Simulation summary

| compound | symmetry | theory | absorption of a small sphere in water (400 to 700 nm) [μm²/μm³] | absorption of a small sphere in water (700 to 1350 nm) [μm²/μm³] |
|---|---|---|---|---|
| YIr2Al2 | I4/mmm | r2SCAN | 16 | 5.3 |
| V4Ge2CN | P-3m1, trigonal | r2SCAN | 16 | 5.2 |
| Ca2Ag5Zn5 | Pmmm, orthorhombic | r2SCAN | 32 | 2.5 |
| MnAl (manganese aluminum) | Pmma, orthorhombic | r2SCAN | 16 | 4.2 |
| NbIrAl2 | P4/mmm | r2SCAN | 14 | 5.4 |
| Mn2AsTe2 | R-3m, rhombohedral | r2SCAN+rVV10 | 24 | 6.6 |
| CaTiPd6 | P4/mmm, tetragonal | r2SCAN | 12 | 2.7 |
| Gd4BC2Br3 | P21/m, monoclinic | r2SCAN | 12 | 7.3 |
| ScZr5Al6 | Immm, orthorhombic | r2SCAN | 15 | 6.8 |
| Co3Ge | Fm-3m | r2SCAN | 15 | 6.9 |
| Mg4In3Sn | Pmma, orthorhombic | r2SCAN | 6.5 | 1.5 |
| Tl2PdSe2 | Pbam, orthorhombic | r2SCAN+rVV10 | 13 | 3.4 |
| Pd3CuAu12 | P4/mmm, tetragonal | r2SCAN | 22 | 4.9 |
| ScAgAuGa | F-43m, cubic | r2SCAN | 21 | 3.3 |
| Ca2AlSi | P21/m, monoclinic | r2SCAN | 16 | 5.5 |
| YbCo2Ge2 | I4/mmm, tetragonal | r2SCAN | 17 | 7.2 |
| hR24-tungsten triboride | R-3m, rhombohedral | r2SCAN | 7.1 | 5.9 |
| YCu4ZnGa2 | R-3m, rhombohedral | r2SCAN | 24 | 2.6 |
| BaMgCuGa | R3m, rhombohedral | r2SCAN | 23 | 7.1 |
| BaMgGe2 | Pnma, orthorhombic | r2SCAN | 9.8 | 5.0 |
| Hf3Pd2AuAl3 | P-62m, hexagonal | r2SCAN | 14 | 3.9 |
| BaMgPt2Zn | I-4m2, tetragonal | r2SCAN | 19 | 7.6 |
| GaAl | C2/m, monoclinic | r2SCAN | 1.7 | 0.54 |
| In | Im-3m | r2SCAN | 2.8 | 0.91 |
| BaCu2Zn2As3 | Cmcm, orthorhombic | r2SCAN | 8.0 | 7.7 |
| Ce6Mg23P | Fm-3m, cubic | r2SCAN | 17 | 4.1 |
| Cs3AgSn2Cl9 | P-3m1, trigonal | r2SCAN+rVV10 | 8.3 | 5.0 |
| MgV4AlC2 | P-6m2 | r2SCAN | 14 | 6.0 |
| LaMgCu | Pmma, orthorhombic | r2SCAN | 24 | 5.1 |
| CoGe2 (cobalt digermanide) | Fm-3m, cubic | r2SCAN | 16 | 7.6 |
| La2Pt4AuGa3 | P-4m2 | r2SCAN | 20 | 5.9 |
| Ta5Ge | Cmmm, orthorhombic | r2SCAN | 12 | 4.0 |